We ran r2SCAN on the potassium interstitial in cubic ordered Ga0.75Al0.25P (P-43m, no. 215) (chemically ordered alloy) (remark: this charge state isn't settled) and found that its distance from the K atom to its nearest neighbour, P (charge -1) is 2.71 Å.